DFT results

Crystal, Space group, Case, Functional, Result, measured
Au2Nb3, "I4/mmm, tetragonal", "Li incorporated on the Au sublattice (Li_Au), 1 in every 10 substituted", r2SCAN, unit cell dimension a 3.384 Å; c 15.34 Å; average of the 14 shortest interatomic distances from the doping site 3.008 Å; change in cell volume per atom -0.727 %, -
Bi3In4Au3, "P3m1, trigonal", -, r2SCAN, unit cell dimension a 4.492 Å; c 15.46 Å; density 10.31 g/cc; mean nearest-neighbour distance 2.850 Å; shortest nearest-neighbor distance 2.741 Å, -
stannite Cu2CdSnS4, I-42m, "Pb substituting for Sn, 1 in 4", r2SCAN, unit cell dimension a 5.603 Å; c 10.93 Å; average of the 4 shortest interatomic distances from the doping site 2.577 Å; change in cell volume per atom 1.115 %, -
Au3Pd4Y, "Pmma, orthorhombic", "Fe incorporated on the Pd sublattice (Fe_Pd) (site 1 of 2), 1 in every 16 substituted", PBEsol, unit cell dimension a 9.209 Å; cell parameter along the b axis 5.910 Å; c 4.876 Å; average of the 12 shortest interatomic distances from the doping site 2.846 Å; change in cell volume per atom -0.156 %, -
Li2CuO2, C2/m, "Ni substituting for Li, 1 in 12", r2SCAN, unit cell dimension a 6.371 Å; cell parameter along the b axis 2.836 Å; c 5.280 Å; average of the 4 shortest interatomic distances from the doping site 2.002 Å; change in cell volume per atom 1.818 %, -
ZnN4H8Cl2, "C2/m, monoclinic", "Br incorporated on the Cl sublattice (Br_Cl), 1 in every 6 substituted", HSE06, unit cell dimension a 9.092 Å; cell parameter along the b axis 8.253 Å; c 4.171 Å; average of the 5 shortest interatomic distances from the doping site 2.628 Å; change in cell volume per atom 1.561 %, -
Al6BeP2As5, "C2, monoclinic", far configuration, r2SCAN, unit cell dimension a 5.546 Å; cell parameter along the b axis 38.93 Å; c 5.546 Å; shortest Be···Be pair distance d_min 6.647 Å, -
SnGe5, "P3m1, trigonal", "Ga incorporated on the Sn sublattice (Ga_Sn) (site 1 of 2), 1 in every 8 substituted", r2SCAN, unit cell dimension a 4.087 Å; c 20.31 Å; average of the 4 shortest interatomic distances from the doping site 2.440 Å; change in cell volume per atom -1.450 %, -
Ba4O3, "P-43m, cubic", "P incorporated on the O sublattice (P_O), 1 in every 12 substituted", r2SCAN, unit cell dimension a 6.122 Å; average of the 4 shortest interatomic distances from the doping site 3.019 Å; change in cell volume per atom 3.015 %, -
CoPS, Pca21, -, PBEsol, unit cell dimension a 5.339 Å; cell parameter along the b axis 5.357 Å; c 5.329 Å; density 5.316 g/cc; mean nearest-neighbour distance 2.183 Å; shortest nearest-neighbor distance 2.167 Å, "CoPS (pyrite-type derivative, tetragonal): density = 5.08 g/cm³ (298 K, X-ray density)"
Ga7InSe4S4, "Pm, monoclinic", -, r2SCAN+D3(BJ), unit cell dimension a 6.416 Å; cell parameter along the b axis 3.701 Å; c 15.96 Å, -
trilayer nickelate Ni3La4O8, -, "In incorporated on the Ni sublattice (In_Ni) (site 2 of 2), 1 in every 6 substituted", r2SCAN, unit cell dimension a 4.012 Å; c 26.17 Å; average of the 4 shortest interatomic distances from the doping site 2.164 Å; change in cell volume per atom 3.607 %, -